Computed values

| formula | space group | system | functional | remark | result | measured |
|---|---|---|---|---|---|---|
| Ni₂AgIn₂ | - | (0001)-oriented slab, with a thickness of about 10 Å, orientation given in the ordered crystal's own axes | r2SCAN meta-GGA | - | density of states within about 0.2 eV of the Fermi energy 0.560 states/eV per atom | - |
| Mg₅Pd₄Sn | P4/mmm, no. 123 | Al_Mg (site 3 of 3), 1-in-20 replacement | r2SCAN meta-GGA | - | density of states within about 0.4 eV of the Fermi energy 0.302 states/eV per atom | - |
| Fe₁₅Si | Pm3̄m, no. 221 | - | DFT (PBEsol) | - | density of states within about 0.4 eV of the Fermi energy 0.933 states/eV per atom; spin polarization around the Fermi energy 24.75 %; largest atomic spin magnetic moment 2.337 μB | - |
| WMoSe2Te2 | Cm | sheet, 3 layers | MACE-MPA-0+D3(BJ) (machine-learned potential) | - | energy of cleavage 0.53 J/m2 | - |
| Hf₃Zr₃NiSb₂ | P31m, no. 157 | neutral V_Zr, 27-atom supercell, referenced to the pure elements | DFT (PBEsol) | - | formation enthalpy 3.14 eV | - |
| PtZn₃ | I4/mmm, no. 139 | (1 0 0) slab, thickness t = 3.7 Å | r2SCAN meta-GGA | doubtful | work function Φ 3.56 eV | - |
| MgPt₅Al₂ | I4/mmm, no. 139 | - | MACE-MPA-0 (machine-learned potential) | - | lowest zone-center optical phonon frequency (negative if imaginary) 65.91 cm⁻¹ | - |
| CaScTaIr2 | I-4m2 | (100) surface, 4.3 Å film | HSE06 hybrid DFT | - | calculated VBM–CBM gap 0.00 eV | - |
| wurtzite CdTe | - | (101̄0) slab, thickness t = 11.9 Å | PBE0@PBE | - | VBM depth below vacuum 6.11 eV | CdTe (phase not stated): ionisation energy = 5.78 eV (photothreshold) |
| Ni₃InAl₂ | - | (110)-oriented slab, with a thickness of about 8 Å, orientation given in the ordered crystal's own axes | HSE06 hybrid DFT | - | calculated VBM–CBM gap 0.00 eV | - |
| Ga₄As₂PBi | P4̄2m, no. 111 | - | PET-OMat-S+D3(BJ) (machine-learned potential) | - | vt (polycrystal) 2.523 km s⁻¹; elastic Debye temperature θD 287.7 K | - |
| Co₆BSn₂ | Fm3̄m, no. 225 | - | mBEEF | - | density of states within about 0.4 eV of the Fermi energy 0.840 states/eV per atom; spin polarization around the Fermi energy -60.70 %; largest atomic spin magnetic moment 1.454 μB | - |
| Mo₄GaGeC₂ | P6̄m2, no. 187 | (112̄0) slab, thickness t = 4.6 Å | r2SCAN+SOC | - | density of states within about 0.2 eV of the Fermi energy 0.635 states/eV per atom | - |
| CsNaSb | I4/mmm, no. 139 | - | HSE06 hybrid DFT | - | calculated Eg (direct) 0.542 eV | - |
| TiGe | Cmcm, no. 63 | (0 0 1) slab, thickness t = 9.2 Å | r2SCAN+SOC | - | density of states within about 0.2 eV of the Fermi energy 0.382 states/eV per atom | - |
| TaVAl₆ | P4/mmm, no. 123 | - | DFT-LDA | - | enthalpy of formation -0.31 eV per atom | - |
| PtAl₂ | - | (311)-oriented slab, around 7 Å in thickness | SOGGA | - | density of states within about 0.2 eV of the Fermi energy 0.529 states/eV per atom | - |
| PbSn₅Te₆ | C2/m, no. 12 | I_Te (site 1 of 2), 1-in-18 replacement | optPBE-vdW | - | calculated occupied-unoccupied gap 0.000 eV | - |
| Ti4Mo | P21/m | (010) surface, 8.7 Å film | DFT (PBEsol) | - | work function Φ 4.36 eV | - |
| Lu₂Si₂O₇ | C2/m, no. 12 | Re_Si, 1-in-6 replacement | r2SCAN meta-GGA | doubtful: two programs disagree under PBEsol | largest atomic spin magnetic moment 0.510 μB | - |
| NaLuSe₂ | R3̄m, no. 166 | (112̄0) slab, thickness t = 8.0 Å | r2SCAN+SOC | - | electron affinity 2.59 eV | - |
| TiMnAl₂ | P4/mmm, no. 123 | (1 1 0) slab, thickness t = 5.9 Å | DFT (PBEsol) | - | density of states within about 0.2 eV of the Fermi energy 0.927 states/eV per atom; spin polarization around the Fermi energy -11.26 %; largest atomic spin magnetic moment 2.769 μB | - |
| Hf₅Ga₂Sb | Fmmm, no. 69 | neutral V_Ga, 32 atoms per supercell | HSE06 hybrid DFT | - | density of states within about 0.4 eV of the Fermi energy 0.729 states/eV per atom | - |
| ZrPt2S2Te4 | P3m1 | neutral Zr-on-Pt antisite (next to 6 Te), 36-atom cell | r2SCAN+rVV10 | - | density of states within about 0.4 eV of the Fermi energy 0.321 states/eV per atom | - |